First-principles data

Calculations on SiCH3* → CH3* + Si* on Mo(110) with optB88-vdW//rev-vdW-DF2 (remark: not checked against measurements) yield a reaction energy E_rxn, non-interacting separate adsorbates of 0.03 eV. Calculations on an O atom (bonded to 2 In and 2 Zn; 3.62 Å from the defect) at an O vacancy holding one H (charge +1; as H on metal; the missing O was bonded to 1 Ga and 2 Zn; nearest metals Ga at 1.7 Å, Zn at 1.8 Å, Zn at 2.4 Å, Zn at 3.3 Å and Zn at 3.4 Å) in a-InGaZnO4 (low density, 5.53 g/cc) with r²SCAN (remark: not checked against measurements; a learned potential made the glass; without the cell's charged background, about 0.2 eV higher per unit of positive charge; with the core hole its sign may differ) yield an initial-state O 1s core-level binding energy shift relative to the O average in the defect-free film of 0.16 eV and an initial-state contribution to the O 1s binding energy shift, referenced to the same atom with no defect present of 0.25 eV. Calculations on an isolated slab with 8 metal-atom layers built from bulk P42/nmc Hf0.5Zr0.5O2 in the (112) orientation (indexed on a 3.6 × 3.6 × 5.2 Å cell, Hf and Zr in alternate planes, with 3 × (O replaced by NH) on each face per 37 Å² cell) with one-shot HSE06 on r²SCAN+rVV10 orbitals and geometries (remark: not checked against measurements; sensitive to the arrangement of H; the k-mesh can miss a band edge) yield an average ionization potential of the two surfaces of 5.27 eV, an electron affinity averaged over both surfaces of 0.78 eV and a theoretical band gap E_g (counting any surface states) of 4.50 eV. Calculations on the reaction SiH3CH3(g) → SiH2CH3* + H* (dissociative adsorption) at the two atoms of one dimer (bare Si and bare Si) on clean Si(001)-2×1, with one Ge atom in the nearest like top site that isn't bonded to the site (2.36 nm² cell) with transition-state theory on r²SCAN+rVV10 (remark: this method missed its lab check on barriers) yield a log10 of the rate constant in s⁻¹ from the adsorbed state at 800 °C of 10.8 and a log10 of the rate constant in s⁻¹ from the adsorbed state at 1000 °C of 11.1.